r2SCAN+rVV10 predicts that KNpSnBr6 (P-31c, trigonal) has an electron DOS mass mde of 20 m_0, a conduction band effective density of states Nc at room temperature of 2.2e+21 per cm³, a separation between the lowest conduction band and the next one of the same spin of 0.00 eV, an energy distance to the bottom of the conduction band of opposite spin of 0.74 eV, an effective hole mass for density of states calculations of 13 m_0 and an effective density of states for holes at room temperature of 1.2e+21 per cm³. r2SCAN+rVV10 gives C10H14N8O2 (P-1) an electron DOS mass mde of 1.7 m_0, a conduction band effective density of states Nc at room temperature of 5.4e+19 per cm³, an energy separation to the next conduction band of 0.78 eV, an effective hole mass of 2.9 m_0, an effective hole mass for density of states calculations of 4.0 m_0 and an effective density of states for holes at room temperature of 2e+20 per cm³.